Calculated properties

We ran r2SCAN+DMFT at 600 K with no U on the anions on Sc₅Ti₃N₈ (R3̄m) and found that its ratio of DMFT to DFT optical spectral weight up to 0.5 eV is 99 %, its T_vis of a 10 nm metal film from DMFT is 75 %, its flat-surface solar absorptivity calculated by DMFT is 50 %, its α_DMFT(λ = 5000 nm) is 50.9 per μm, its DMFT reflectance at 5000 nm is 96 % and its calculated paramagnetic-state gap in the dynamical mean-field theory calculation of optical properties is 0.0 eV.